ordered Ba$_{0.5}$Sr$_{0.5}$FeO$_3$ (space group P4/mmm), shear strain of +2.25% between the [001] and [100] directions
functional: HSE06 hybrid DFT
net moment: 0.80 μB per atom

manganese(II) selenate (space group Cmcm)
functional: revTPSS
net moment: 0.83 μB per atom

Zr$_2$IrCo (space group R$\bar{3}$m)
functional: HSE12s
net moment: 0.00 μB per atom

chromium thiochloride (space group P3m1), at a pressure of 4 GPa
functional: DFT-LDA
net moment: 1.00 μB per atom